We ran rev-vdW-DF2 on HCOOH adsorbed on the (10-15) face of ruthenium with an existing adlayer of 1.8 acac/nm² (1.69 nm² cell, acac: acetylacetonate) and found that its shortest bond from adsorbate O to surface Ru is 2.01 Å, its shortest bond from adsorbate C to surface Ru is 2.11 Å, its longest O-C bond length within the adsorbate is 1.44 Å, its C-H bond length within the adsorbate is 1.10 Å and its O-H bond length within the adsorbate is 0.99 Å.